DFT results

PBEsol run on SnCdHg2S4 [I-4] (remark: doubtful: the cell and its end members may not have kept one structure) finished: energy of mixing from SnHg3S4 and SnCd3S4 in the I-42m structure = 1.195 meV/atom